{"formula": "CoPdNi₆Ge₄Si₄", "sg": "Cm, monoclinic", "xc": "DFT (LDA)", "remark": "doubtful: it includes the strain energy of another functional's geometry", "alloy formation enthalpy from the Pm parent compounds PdNi₃Ge₂Si₂ and CoNi₃Ge₂Si₂ [meV/atom]": 3.572}